{"formula": "amorphous InGaZnO4 generated with a cooling rate of 3 K/ps", "case": "Ga atom (neighbours O at 1.83, 1.87, 1.88 and 1.91 Å; nearest metal Zn at 2.98 Å; 4.57 Å from the defect) at an O vacancy (charge +1; the missing O was bonded to 2 Ga and 2 Zn; nearest metals Ga at 1.8 Å, Zn at 2.0 Å, Zn at 2.3 Å, Ga at 2.4 Å and Ga at 3.6 Å)", "xc": "LAK on r2SCAN geometries", "remark": "a learned potential made the glass; this form is never the stable one in HSE06", "s contribution to the local spin moment in the PAW sphere [electrons]": 0.003, "p component of the local spin magnetization in the PAW sphere [electrons]": 0.003, "local d spin magnetization in the PAW sphere [electrons]": 0.001}